## Al5ZrC6 (space group C2/m)
LDA results
density of states within about 0.4 eV of the Fermi energy: 0.523 states/eV per atom

## GaB5N3P3 (space group P3m1), at 4.5 GPa
LDA results
density of states within about 0.4 eV of the Fermi energy: 0.102 states/eV per atom

## WHfO4 (space group P21/c)
PBEsol results
remark: doubtful: the average over energy may be far from the value at the Fermi level itself, and can even change the other way
density of states within about 0.4 eV of the Fermi energy: 0.563 states/eV per atom

## Zn3Ge3P4Br4 (space group Imm2)
vdW-DF results
density of states within about 0.4 eV of the Fermi energy: 0.285 states/eV per atom